- Pt2Si3 (P6_3/mmc), Ge_Pt, 1 of 12 replaced: DFT-HSE06 electronic DOS in a window of about ±0.4 eV centered on the Fermi energy 0.215 states/eV per atom
- ScGe2TaO8 (I-4m2), N_O (site 1 of 2), 1 of 32 replaced: SOGGA (remark: doubtful: it includes the strain energy of another functional's geometry) ΔE_sub 4.8 eV
- Rh6Al2B (Fm-3m), In_Al, 1 of 8 replaced: optB88-vdW (remark: doubtful: it includes the strain energy of another functional's geometry) ΔE_sub 1.0 eV
- Mg6Sn5Bi (C2/m): DFT-r2SCAN unit-cell parameter a 9.644 Å, length of lattice vector b 14.62 Å, c 4.652 Å
- La2Sc2Sb2P (I4/mmm): HLE17 calculated band-gap energy 0.0 eV
- Pt2Pd9Cu (P4/mmm), neutral Cu_Pt, 48-atom supercell, elemental reference states: r2SCAN+SOC (remark: doubtful: it includes the strain energy of another functional's geometry) ΔEf -0.1 eV
- Mg2RhAu (P4/mmm), (110) surface plane, thickness t = 13.7 Å: DFT-HSE06 workfunction 4.4 eV
- MgV2O2F8 (C2/m): MACE-MPA-0+D3(BJ) (machine-learned potential) lowest q = 0 optical phonon frequency ν_opt (minus sign if imaginary) 60.78 1/cm
- ZrGa2Al (I-4m2), (100) surface plane, thickness t = 5.8 Å: DFT-r2SCAN electronic DOS in a window of about ±0.2 eV centered on the Fermi energy 0.753 states/eV per atom
- Nb6CN2, slab model of the (10-10) surface, ~9 Å thick, indexed on the ordered crystal's axes, outermost Nb replaced by W: optPBE-vdW workfunction 4.6 eV
- In3Te4 (R-3m), Bi_In (site 1 of 2), 1 of 12 replaced: N12-SX electronic DOS in a window of about ±0.4 eV centered on the Fermi energy 0.233 states/eV per atom
- Y2VPO8 (I-4m2), Ge_P, 1 of 4 replaced: DFT-r2SCAN unit-cell parameter a 7.052 Å, c 6.204 Å, average distance from the impurity site to the 4 nearest atoms 1.749 Å, relative variation of the volume per atom 1.458 %